DFT results

formula; space group; system; theory; surface energy [J/m²]
AuCaSb(101̄0) surface; P6₃mc; 12.1 Å thick layer; PET-OMAD-S (machine-learned potential); 0.88